PBEsol on r²SCAN+rVV10 geometries gives a short-circuited Mo(110)/Hf₀.₅Zr₀.₅O₂(001)/Mo(110) capacitor with a polar Pca2_1 film (8 cation planes thick, ordered alloy, bcc Mo strained to fit the film, abrupt single-domain model, polarization counted from cubic fluorite, with 1/2 O removed and 1/2 N added for each outermost cation at its top interface, polarized toward the top interface) (remark: not checked against measurements; includes any change in the interface's reconstruction) an energy change from the stoichiometric interface (relative to O2 and N2 at 0 K, uncorrected) of 1.83 eV per O replaced.

PBEsol with a finer k-mesh on r²SCAN+rVV10 geometries predicts that a short-circuited Ru(0001)/Hf₀.₅Zr₀.₅O₂(111)/Ru(0001) capacitor with a polar Pca2_1 film (6 cation planes thick, ordered alloy, hcp Ru strained to fit the film, abrupt single-domain model, polarization counted from cubic fluorite, with 1/2 O removed and 1/2 F added for each outermost cation at its top interface, polarized away from the top interface) (remark: not checked against measurements; includes any change in the interface's reconstruction) has an energy change from the stoichiometric interface (relative to O2 and F2 at 0 K, uncorrected) of 0.05 eV per O replaced.